Y<sub>6</sub>MoO<sub>12</sub> [R-3]
functional: hybrid DFT (HSE06)
formation energy: -3.38 eV per atom

Mg<sub>15</sub>Al [P-6m2]
functional: DFT (r2SCAN)
formation energy: 0.01 eV per atom

MgZn<sub>3</sub>Se<sub>4</sub> [P-43m]
functional: r2SCAN+rVV10
formation energy: -0.97 eV per atom

Mg<sub>2</sub>CdZn<sub>2</sub>S<sub>5</sub> [Cmc2<sub>1</sub>]
functional: DFT (r2SCAN)
formation energy: -1.21 eV per atom

VMoO<sub>2</sub> [Pc]
functional: r2SCAN+U
formation energy: -1.73 eV per atom

Nb<sub>7</sub>S<sub>8</sub> [P3m1]
functional: DFT (r2SCAN)
formation energy: -1.17 eV per atom

La2Ni2I [C2/m]
functional: r2SCAN+rVV10
formation energy: -0.77 eV per atom

α-GaPO<sub>4</sub>
functional: r2SCAN+rVV10
formation energy: -2.34 eV per atom
observed: formation enthalpy -1413 kJ/mol (trigonal)